Computed values

V2Ni6Ru (space group C2/m) by DFT (r2SCAN) → magnetic moment at the V site -0.21 μ_B, magnetic moment at the Ru site 0.36 μ_B
GaRuNiHf (space group F-43m, No. 216) by DFT (r2SCAN) → magnetic moment at the Ni site 0.37 μ_B, magnetic moment at the Ru site 0.21 μ_B
Cs2WOF5 (space group I4mm) by r²SCAN+U → magnetic moment at the W site 0.36 μ_B, magnetic moment at the O site -0.06 μ_B
Pt2Sc3Y2 (space group C2/m, No. 12) by DFT (r2SCAN) → magnetic moment at the Y site 0.17 μ_B, magnetic moment at the Pt site 0.04 μ_B